{"compound": "ordered Rb0.25K0.75F", "space_group": "Pm-3m, #221", "method": "rSCAN", "ΔH_mix relative to KF (Fm-3m) and RbF (Fm-3m) [meV per atom]": 12.76}